Within r2SCAN, an added O atom (bonded to 5 W at 1.93 to 2.31 Å; 2.5 Å into the electrode from the electrode's outer plane) at interstitial O (2.5 Å into the electrode from the electrode's outer plane) in a stack of monoclinic HfO2(010) sandwiched between W(110) electrodes (remark: one small model of the interface) is found to have a Bader partial charge q of oxygen (ground state) of -1.32 e.
Within TASK, C interstitial near the nitrided SiO2–4H-SiC(11-20) interface (0.1 Å into amorphous SiO2 from interface 2, bonded to 1 H + 1 N + 1 Si at charge +2 and to 1 O + 2 Si at charge -2) (remark: one site in one model; includes a wider rearrangement of the stack; its rebonding leaves an atom further out short of a bond; the defect moves or rebonds away from this site; the same calculation in HSE06 missed its lab check) is found to have a spacing of the (q/q−1) and (q+1/q) charge transition levels, U_eff = ε(q/q−1) − ε(q+1/q), at q = 0 of 3.62 eV.